DFT results

formula & symmetry & experiment & functional & result \\
\hline
CrSbF$_{10}$ & #14 & - & r²SCAN+U+rVV10 & C11 28.1 GPa; C12 6.7 GPa; C13 12.4 GPa; C22 31.4 GPa; C23 14.1 GPa; C33 32.2 GPa \\
Sr$_{4}$Pd$_{3}$Ge & #25 & - & r2SCAN & C44 19.7 GPa; C55 21.2 GPa; C66 17.4 GPa \\
Cu$_{3}$Zn$_{2}$ & #12 & - & r2SCAN & C11 203 GPa; C12 132 GPa; C13 84.5 GPa; C22 165 GPa; C23 124 GPa; C33 201 GPa \\
CaCu5-type LaNi$_{5}$ & #191 & C11 = 190 GPa (hexagonal), C12 = 96.9 GPa (hexagonal), C13 = 84.8 GPa (hexagonal), C33 = 230 GPa (hexagonal), C44 = 59.9 GPa (hexagonal) & r2SCAN & C11 215 GPa; C12 114 GPa; C13 96.4 GPa; C33 280 GPa; C44 66.1 GPa \\
La$_{4}$ScMg$_{5}$ & #123 & - & r2SCAN & C11 47.2 GPa; C12 32.8 GPa; C13 29.8 GPa; C33 47.3 GPa; C44 35.3 GPa; C66 42.6 GPa \\
Sr2MgAg4Ge3 & P-4m2 & - & r2SCAN & C11 103 GPa; C12 27.8 GPa; C13 51.4 GPa; C33 91.9 GPa; C44 25.5 GPa; C66 23.1 GPa \\
KCu(CO$_{3}$)F & #26 & - & r2SCAN & C44 36.2 GPa; C55 18.8 GPa; C66 15.5 GPa \\
NiFeV$_{4}$O$_{12}$ & #5 & - & r²SCAN+U & C46 3.8 GPa \\